Calculated properties

## diamond-cubic germanium in Fd-3m, F interstitial, expt. lattice, q = -1, Td
DFT (PBEsol) results
remark: the cell may be too small; may depend on the cell's size and k-points
⟨d(F–Ge)⟩ over 4 Ge neighbors of the defect F: 2.417 Å